compound	case	functional	remark	energy of the defect at the boundary minus that of the same defect in bulk RuAl [eV]
diffusion of the interstitial O along the coincidence interface of RuAl(110) with Ta-terminated WC-type TaN(0001)	6:10 surface unit cells, twist angle 24.7°, in-plane strain in TaN of 1.6% and -0.5%	RPBE	the same calculation in r2SCAN missed its lab check; an idealized interface	-1.73
diffusion of the interstitial F along the Σ9 (221)[1-10] symmetric tilt grain boundary in CsCl-type RuAl	-	PBEsol	not checked against measurements	-2.61